Simulation summary

At the MACE-MPA-0 (machine-learned potential) level, zinc silicon nitride (R3m) shows a formation energy of -0.5 eV/atom.